{"formula": "Bi3AsTe6", "sg": "R3m", "case": "electrons", "xc": "HSE06+SOC", "thermopower at 900 K for a doping level of 1e+18 cm⁻³ [μV/K]": -14, "thermopower at 900 K for a doping level of 1e+19 cm⁻³ [μV/K]": -39}